First-principles data

Ge$_{7}$SnTe$_{8}$ [Cm, #8] by rVV10 → avg. NN distance at the Te site (3 neighbors) 2.921 Å